According to r²SCAN, the (0001) surface plane of Mg-In compound Mg4In3 (space group P63/m) (slab thickness = 13.2 Å) has an average nearest-neighbor distance ⟨d_NN⟩ of 3.045 Å, a distance between the top and bottom atomic planes of the slab of 10.62 Å and a min. internuclear distance of 3.025 Å.